| Compound | Symmetry | Method | Result |
|---|---|---|---|
| Zn2GaPN4 | I-4 | r²SCAN | electrons per atom (filled shells, P 3p) 1.2; band centre from the valence band top (filled shells, P 3p) -5.73 eV; electrons per atom (filled shells, N 2p) 4.5; band centre from the valence band top (filled shells, N 2p) -3.41 eV |
| Yb2RhWO6 | C2/m | r2SCAN+U | electrons per atom (filled shells, Yb 5d) 1.0; band centre from the Fermi level (filled shells, Yb 5d) -5.28 eV; electrons per atom (filled shells, Yb 4f) 13.5; band centre from the Fermi level (filled shells, Yb 4f) -1.05 eV; electrons per atom (filled shells, Rh 4d) 7.9; band centre from the Fermi level (filled shells, Rh 4d) -1.55 eV |
| ZrTi2NiPd3As4 | Pm | r²SCAN | electrons per atom (filled shells, Pd 4d) 9.2; band centre from the Fermi level (filled shells, Pd 4d) -3.78 eV; electrons per atom (filled shells, As 4s) 1.6; band centre from the Fermi level (filled shells, As 4s) -12.14 eV; electrons per atom (filled shells, As 4p) 3.8; band centre from the Fermi level (filled shells, As 4p) -4.22 eV |
| NaSr2YF8 | I-4m2 | r²SCAN | electrons per atom (filled shells, Y 4d) 0.9; band centre from the valence band top (filled shells, Y 4d) -1.98 eV; electrons per atom (filled shells, F 2p) 5.7; band centre from the valence band top (filled shells, F 2p) -1.16 eV |
| Eu3(BH4)3(BO3) | Cmc2_1 | r²SCAN | electrons per atom (filled shells, B 2p) 2.3; band centre from the valence band top (filled shells, B 2p) -6.22 eV; electrons per atom (filled shells, O 2p) 4.8; band centre from the valence band top (filled shells, O 2p) -6.15 eV |
| Y2PdPt | Pmn2_1 | r²SCAN | electrons per atom (filled shells, Y 4d) 1.9; band centre from the Fermi level (filled shells, Y 4d) -2.50 eV; electrons per atom (filled shells, Pd 4d) 9.3; band centre from the Fermi level (filled shells, Pd 4d) -3.37 eV; electrons per atom (filled shells, Pt 5d) 9.0; band centre from the Fermi level (filled shells, Pt 5d) -3.51 eV |
| LiMn2SbO6 | R3 | r2SCAN+U | electrons per atom (filled shells, O 2p) 5.1; band centre from the valence band top (filled shells, O 2p) -3.81 eV |
| Ag2AuSn | I-4m2 | r²SCAN | electrons per atom (filled shells, Ag 4d) 9.8; band centre from the Fermi level (filled shells, Ag 4d) -5.11 eV; electrons per atom (filled shells, Au 5d) 9.7; band centre from the Fermi level (filled shells, Au 5d) -4.83 eV; electrons per atom (filled shells, Sn 5s) 1.7; band centre from the Fermi level (filled shells, Sn 5s) -7.43 eV |
| TmPdSn | P-62m | r²SCAN | electrons per atom (filled shells, Sn 5p) 2.9; band centre from the Fermi level (filled shells, Sn 5p) -2.94 eV |
| CsSrInBr6 | P312 | r2SCAN+rVV10 | electrons per atom (filled shells, Cs 5p) 6.0; band centre from the valence band top (filled shells, Cs 5p) -6.22 eV; electrons per atom (filled shells, In 5s) 0.9; band centre from the valence band top (filled shells, In 5s) -5.13 eV; electrons per atom (filled shells, In 5p) 1.5; electrons per atom (filled shells, Br 4p) 5.6 |
| La4NSe2S | P2/m | r2SCAN+rVV10 | electrons per atom (filled shells, La 5d) 1.8; band centre from the Fermi level (filled shells, La 5d) -2.86 eV; electrons per atom (filled shells, La 4f) 0.2; band centre from the Fermi level (filled shells, La 4f) -2.50 eV; electrons per atom (filled shells, N 2p) 4.0; band centre from the Fermi level (filled shells, N 2p) -2.83 eV |
| elemental iron | Cmcm | r²SCAN | electrons per atom (filled shells, Fe 3d) 6.7; band centre from the Fermi level (filled shells, Fe 3d) -2.70 eV |
| Zr4GaP | P4/mcc | r²SCAN | electrons per atom (filled shells, P 3p) 3.6; band centre from the Fermi level (filled shells, P 3p) -4.17 eV |
| LaMgSb3 | Pbcm | r2SCAN+rVV10 | electrons per atom (filled shells, La 5d) 2.2; electrons per atom (filled shells, La 4f) 0.2; band centre from the Fermi level (filled shells, La 4f) -1.63 eV; electrons per atom (filled shells, Sb 5s) 1.7; band centre from the Fermi level (filled shells, Sb 5s) -9.39 eV; electrons per atom (filled shells, Sb 5p) 3.7 |
| MgAs2 | P2_1/c | r2SCAN+rVV10 | electrons per atom (filled shells, As 4s) 1.7; band centre from the valence band top (filled shells, As 4s) -10.73 eV; electrons per atom (filled shells, As 4p) 3.9; band centre from the valence band top (filled shells, As 4p) -2.77 eV |
| Fe2CoGaN | P4/mmm | r²SCAN | electrons per atom (filled shells, Ga 4p) 2.5; band centre from the Fermi level (filled shells, Ga 4p) -4.11 eV; electrons per atom (filled shells, N 2p) 4.3; band centre from the Fermi level (filled shells, N 2p) -7.17 eV |
| NiPd3Ge4 | Pm | r²SCAN | electrons per atom (filled shells, Ge 4p) 2.7; band centre from the Fermi level (filled shells, Ge 4p) -3.98 eV |
| KFe(CO3)2 | R-3 | r2SCAN+U | electrons per atom (filled shells, K 3p) 6.0; band centre from the valence band top (filled shells, K 3p) -11.16 eV; electrons per atom (filled shells, Fe 3d) 5.6; band centre from the valence band top (filled shells, Fe 3d) -5.93 eV; electrons per atom (filled shells, C 2p) 1.4; band centre from the valence band top (filled shells, C 2p) -6.14 eV |
| SrGe(PO4)2 | C2/m | r²SCAN | electrons per atom (filled shells, O 2p) 5.1; band centre from the valence band top (filled shells, O 2p) -2.87 eV |
| ScZr2As3 | C2/m | r²SCAN | electrons per atom (filled shells, As 4p) 3.9; band centre from the Fermi level (filled shells, As 4p) -3.33 eV |
| tristrontium dibismuthide | I-42d | r2SCAN+rVV10 | electrons per atom (filled shells, Bi 6s) 1.8; band centre from the valence band top (filled shells, Bi 6s) -9.84 eV; electrons per atom (filled shells, Bi 6p) 4.9; band centre from the valence band top (filled shells, Bi 6p) -1.28 eV |
| Pd8AuGa2 | C2/m | r²SCAN | electrons per atom (filled shells, Pd 4d) 9.3; band centre from the Fermi level (filled shells, Pd 4d) -2.60 eV; electrons per atom (filled shells, Au 5d) 9.7; band centre from the Fermi level (filled shells, Au 5d) -4.09 eV; electrons per atom (filled shells, Ga 4s) 1.1; band centre from the Fermi level (filled shells, Ga 4s) -7.17 eV |
| BaNiRhSb2 | I-4m2 | r²SCAN | electrons per atom (filled shells, Ba 5p) 6.0; band centre from the Fermi level (filled shells, Ba 5p) -13.77 eV; electrons per atom (filled shells, Ni 3d) 9.0; band centre from the Fermi level (filled shells, Ni 3d) -1.68 eV; electrons per atom (filled shells, Rh 4d) 8.6; band centre from the Fermi level (filled shells, Rh 4d) -2.50 eV |
| Na4LiReO6 | C2/m | r²SCAN | electrons per atom (filled shells, Re 5d) 3.8; band centre from the valence band top (filled shells, Re 5d) -4.60 eV; electrons per atom (filled shells, O 2p) 5.0; band centre from the valence band top (filled shells, O 2p) -1.80 eV |